When P substituting for C (3-fold site) in WSiC2 in R3m (25% P) is calculated with r²SCAN, the density of states within about 0.4 eV of the Fermi level is 0.468 states/eV per atom.
When KNa3Ta2Nb2O12 in P-4m2, No. 115 is calculated with PBE, the volume is 12.7 Å³/atom.
When Pt_Fe in Ni3Fe in I4/mmm, No. 139 (substitution level 1/8) is calculated with PBE, the lattice constant a is 3.557 Å, the lattice constant c is 7.122 Å, the mean distance from the doped site to its 12 nearest neighbours is 2.560 Å and the change in volume per atom is 1.322 %.
We ran PBE on a (100)-oriented surface of Rb3PtO2 in P42/mnm, No. 136 (thickness t = 6.5 Å) and found that its mean distance to the nearest neighbour is 2.299 Å, its distance between the film's outermost nuclei is 4.888 Å and its shortest distance between two atoms is 1.902 Å.
When a (010)-oriented surface of Ga2AlP3 in Imm2, No. 44 (thickness t = 11.7 Å) is calculated with MS2 (remark: doubtful: it includes the strain energy of another functional's geometry), the surface energy is 0.87 J/m2.
When a (100)-oriented surface of HfCoNiSi2 in I-4m2, No. 119 (thickness t = 7.5 Å) is calculated with PBE, the mean distance to the nearest neighbour is 2.321 Å, the distance between the film's outermost nuclei is 6.029 Å and the shortest distance between two atoms is 2.201 Å.
We ran PBE on a (100)-oriented surface of rutile WO2 in P42/mnm, No. 136 (thickness t = 5.0 Å) and found that its work function is 6.21 eV. Experimentally, WO2 (P21/c) has a work function of 4.95 eV.
When a (110)-oriented surface of zinc-blende AlAs in F-43m, No. 216 (thickness t = 12.2 Å) is calculated with PBE, the electron affinity is 4.29 eV. In the lab, AlAs (F-43m) shows an electron affinity of 3.5 eV (300 K).